First-principles data

We ran PBEsol on HSE06 geometries on a Si dangling bond (backed by three O) with added NH2 (charge 0; 2.7 Å into the amorphous SiO2 from the interface; nearest its centre are N at 0.3 Å, H at 1.1 Å and H at 1.1 Å) in a stack of SiO$_{2}$/Si(001) stack (remark: atoms' shifts narrowly missed their lab check; one small model of the interface) and found that its defect-induced initial-state Si 2p core-level shift for one atom 4.2 Å from the defect center is -0.12 eV, its defect-induced initial-state O 1s core-level shift for one atom 4.2 Å from the defect center is 0.10 eV, its mean initial-state Si 2p core-level shift (CLS) in binding energy due to the defect for 2 atoms at 4.3 Å from its centre is 0.03 eV and its defect-induced initial-state O 1s core-level shift for one atom 4.8 Å from the defect center is 0.01 eV.